DFT-r2SCAN predicts that Mg at the Σ3 (112)[1-10] symmetric tilt grain boundary in fcc Al (substituting for Al, 2.56 solute atoms per nm²) (remark: the solute changed the boundary's structure) has a shortest Mg-Al distance of 2.81 Å and an expansion normal to the boundary, relative to the clean one of -0.16 Å.